Task: estimate the r²SCAN result for iridium diphosphide in P2$_1$/c, monoclinic.
Answer: heat of formation -0.8 eV atom⁻¹

Q: What does PET-OMat-S (machine-learned potential) give for CoPdHf$_3$Si$_4$ in Cm, monoclinic?
A: The heat of formation is -0.7 eV atom⁻¹.

Task: estimate the GGA-PBEsol result for Al$_4$InGaN$_2$As$_4$ in Cm, monoclinic.
Answer: heat of formation -0.3 eV atom⁻¹

Task: estimate the PET-MAD-S 1.6 (machine-learned potential) result for Al$_7$P$_4$Sb$_3$ in R3, rhombohedral.
Answer: heat of formation -0.5 eV atom⁻¹

Task: estimate the PET-MAD-S 1.6 (machine-learned potential) result for Y5SiSe5 in C2/m.
Answer: heat of formation -2.0 eV atom⁻¹

Q: What does HSE give for dicobalt germanide in Pnma, orthorhombic (remark: doubtful: it includes the strain energy of another functional's geometry)?
A: The heat of formation is 0.0 eV atom⁻¹.

Task: estimate the r²SCAN result for La$_2$PtCuGe$_4$ in Amm2, orthorhombic.
Answer: heat of formation -0.8 eV atom⁻¹

Q: What does r²SCAN give for Ta$_4$NbW$_3$Ir$_2$ in Amm2, orthorhombic?
A: The heat of formation is -0.3 eV atom⁻¹.

Q: What does PET-OMAD-S (machine-learned potential) give for HfTa$_2$MoC$_4$ in C2/m, monoclinic?
A: The heat of formation is -0.6 eV atom⁻¹.

Task: estimate the HSE result for Pt$_2$ZnSi$_2$ in C2/m, monoclinic (remark: doubtful: it includes the strain energy of another functional's geometry).
Answer: heat of formation -0.6 eV atom⁻¹

Task: estimate the optB88-vdW result for Sr$_2$IrIn$_2$ in C2/m, monoclinic (remark: doubtful: it includes the strain energy of another functional's geometry).
Answer: heat of formation -0.4 eV atom⁻¹

Q: What does SG4 give for KICl2 in C2/c?
A: The heat of formation is -1.1 eV atom⁻¹.

Q: What does r²SCAN give for RuCoGaGe in F$\bar{4}$3m, cubic?
A: The heat of formation is -0.1 eV atom⁻¹.

Task: estimate the GGA-PBEsol result for Pb4SnSe2Te3 in Imm2.
Answer: heat of formation -0.4 eV atom⁻¹

Q: What does LAK give for Rb$_2$TeBr$_3$ClI$_2$ in Cm, monoclinic (remark: doubtful: it includes the strain energy of another functional's geometry)?
A: The heat of formation is -1.3 eV atom⁻¹.

Q: What does LDA give for vacancy-ordered double perovskite rubidium hexabromostannate(IV) in Fm$\bar{3}$m, cubic?
A: The heat of formation is -1.5 eV atom⁻¹.